First-principles data

When NbAl3 (niobium trialuminide) [No. 139] (D0₂₂ structure, hydrostatic tension) is calculated with DFT-r2SCAN, the ΔV/V0 at an average linear strain of 12% is 40.5 %, the ΔV/V0 at an average linear strain of 14% is 48.1 %, the ΔV/V0 at an average linear strain of 16% is 56.1 %, the ΔV/V0 at an average linear strain of 18% is 64.2 % and the ΔV/V0 at an average linear strain of 20% is 72.7 %. We ran ωB97M-V//ωB97X-D3(BJ) on the reactant-side complex (gas-phase protolysis, Sn(NH2)Cl + NH3 → Sn(NH2)2 + HCl) (singlet state) (remark: not checked against measurements) and found that its relative enthalpy ΔH at 298 K (isolated reactants taken as zero) is -62.3 kJ mol⁻¹. We ran DD-RSH-CAM on Nb on the In site in ordered In0.75Al0.25As [No. 215] (alloy with ordered site occupancies) (remark: a charge may not be stable) and found that its most positive stable charge state is 2 e. We ran r²SCAN+rVV10 on ferroelectric orthorhombic (Pca2_1) Hf0.5Zr0.5O2(001) sandwiched between RuAl(110) electrodes under short-circuit conditions (8 cation planes thick, ordered alloy, CsCl-type RuAl strained to fit the film, abrupt single-domain model, polarization counted from cubic fluorite, with 1/2 O added and 1/2 H added for each outermost cation at its top interface, polarized toward the top interface, at the interface that the polarization points toward) (remark: not checked against measurements) and found that its distance along the interface normal from the film's last cations to the 1st electrode layer is 2.67 Å, its rumpling of the electrode's first atomic plane is 0.31 Å, its Bader charge summed over the near half of the electrode, per interface area is 5.43 e/nm², its mean Bader charge q_Bader of the film's outermost H is -0.43 e, its mean Bader charge q_Bader of the film's outermost O is -1.35 e and its signed distance from the film's outermost cation plane to its outermost hydrogen atom (outward positive) is 1.33 Å. When C on the O site complexed with La on the Hf site in ordered Hf0.5Zr0.5O2 [No. 7] (polar orthorhombic phase, Hf and Zr in alternate (001) planes, charge 0, spin 1/2, on the O site with 2 Hf and 2 Zr at a mean 2.19 Å, about C1 symmetry, nucleus: C with 1 O at 1.40 Å, 2 Zr at 2.15 to 2.59 Å, 1 Hf at 2.17 Å and 1 La at 2.58 Å, part of the defect and with the most spin) is calculated with r²SCAN on HSE06 geometries (remark: this charge is never the stable one), the site spin magnetisation (Voronoi-cell integration) is 0.587 electrons. When the reaction Si-O + H2 → Si-H + H-O of one molecule with one Si-O bond in Si30B8O72 glass (a borosilicate with cation ratio B:Si = 4:15) (at the bond site of the lowest-energy saddle point identified) is calculated with r²SCAN on r²SCAN+rVV10 geometries (remark: barely checked against measurements; the glass is a bond-switching model; probably about 0.2 eV too low, to judge by coupled cluster on molecules), the transition-state energy above the molecule's lowest state beside the bond is 2.03 eV. We ran PBEsol + non-self-consistent spin-orbit coupling on rescaled r²SCAN geometries on a free-standing (001) slab, 1.26 nm thick, of IrSi (iridium monosilicide) [No. 62] (slab of 16 atomic layers cleaved to leave Si 0.89 Å above the underlying Ir plane on each face) and found that its density of states at the Fermi level is 0.478 states/(eV atom). When substitutional Mn in diamond-cubic germanium [No. 227] (at the measured lattice, charge -2, spin 5/2, about Td symmetry, nucleus: Ge with 4 Ge at 2.43 to 2.46 Å, 3.99 Å from the atom with the most spin, mean of 12 alike) is calculated with r²SCAN on HSE06 geometries, the site spin magnetisation (Voronoi-cell integration) is 0.016 electrons. When substitutional Cr in bcc iron is calculated with RPBE (remark: this method missed its lab check), the formation energy change ΔE_form for a -1.5% hydrostatic change in cell volume is 52 meV, the formation energy change ΔE_form for a +1.5% hydrostatic change in cell volume is -55 meV, the change in defect formation energy at -2% biaxial strain in the (110) plane is 91 meV, the change in defect formation energy at +2% biaxial strain in the (110) plane is -65 meV, the ΔEf at -1% strain under uniaxial stress along [100] is 11 meV and the ΔEf at +1% strain under uniaxial stress along [100] is -10 meV. When self-trapped holes (a peroxide at charge +2) in amorphous Ga-Zn oxide (Ga:Zn = 1:1) (on atoms no more than a few Å from an O site at the VB top that originally had one Ga–O bond of 1.85 Å and Zn–O bonds of 1.92 and 2.04 Å) is calculated with DFT-r2SCAN (remark: a learned potential made the glass; not checked against measurements, and a related check on crystals missed; a single hole may be bound too weakly; one site in one model; a lower form of another sort isn't counted), the (2+/1+) CTL below the CBM is 1.70 eV and the (2+/1+) CTL above the VBM is 0.19 eV. When initially clean Cu(100) after adsorption of 1.0 F atoms per nm² (simulation cell with a 1.01 nm² cross-section parallel to the surface) is calculated with r²SCAN+rVV10 (remark: from a provisional projection), the ⟨ICOHP⟩ of F–Cu bonds, added F bound to 2 Cu is -1.51 eV and the mean F-Cu bond order (ICOBI) for added F bonded to 2 Cu is 0.16. When the W/o-HfO2/W stack in short circuit ((001)-oriented Pca2_1 film, (110)-oriented metal) (8 cation planes thick, bcc W strained to fit the film, abrupt single-domain model, polarization counted from cubic fluorite, with 1/2 H added for each outermost cation at its top interface, polarized away from the top interface, planes counted from the interface that the polarization points away from) is calculated with r²SCAN+rVV10 (remark: not checked against measurements), the layer-averaged cation Bader charge (cation layer 1) is 2.50 e, the layer-averaged cation Bader charge (cation layer 2) is 2.65 e, the layer-averaged cation Bader charge (cation layer 3) is 2.65 e, the layer-averaged cation Bader charge (cation layer 4) is 2.65 e, the layer-averaged cation Bader charge (cation layer 5) is 2.66 e and the layer-averaged cation Bader charge (cation layer 6) is 2.66 e. When the band of the antisymmetric N-C stretch of CH3 bonded to N (mixed with the rock of CH3 bonded to N; 2 modes per cell) at the reacting site after the step O-SiMe3* + SiH(NMe2)3 → O-SiH(NMe2)2* + SiMe3(NMe2) (earlier: SiMe3(NMe2) binds at O-H and loses NMe2 as HNMe2) on SiO2(101) (α-cristobalite, 4.9 single silanols/nm²) (cell covering 1.6 square nanometres) is calculated with DFT-PBEsol (remark: such values missed their lab check in r2SCAN+rVV10; the product may have lower forms), the intensity-weighted mean harmonic frequency is 1194 cm-1. When substitutional Sb complexed with a Si interstitial in silicon-I (m = 0 μB (q = +1) and 1 μB (q = 0), metastable geometry for q = +1 and 0) is calculated with DFT-HSE06, the (1+/0) CTL above the VBM is 0.91 eV and the (1+/0) CTL below the CBM is 0.23 eV. We ran HSE06 + one-dimensional multiphonon theory on Li on Ga's site next to interstitial F in wurtzite GaN [P63mc] (net spin 1 μB at charge -2 and 0 μB at charge -3) (remark: the pair isn't bound at some charges; from an extrapolated curve; other routes probably dominate; such values missed their lab check badly, and real capture can be far faster) and found that its σp(T = 300 K) for direct multiphonon capture of a hole at a defect of charge -3 is 1e-19 cm², its σp(T = 150 K) for direct multiphonon capture of a hole at a defect of charge -3 is 3e-20 cm², its σp(T = 450 K) for direct multiphonon capture of a hole at a defect of charge -3 is 5.2e-19 cm², its direct multiphonon hole capture coefficient at 300 K for the defect in charge state -3 is 1e-12 cm³/s and its Ea of the hole-capture cross-section σp(T) around 300 K (initial charge state q = -3) is 0.08 eV. We ran rev-vdW-DF2 on a single S_N substitutional defect in the first atomic layer of TiN(100) (optimized geometry has S off its nominal site) (remark: this method missed its lab check on pure metals) and found that its substitution energy (S taken from gaseous H2S minus H2, N returned to gaseous NH3 minus 3/2 H2) is -1.12 eV and its segregation energy E_seg with respect to the same type of site at a depth of 4.3 Å (negative if this site is favoured) is -3.69 eV.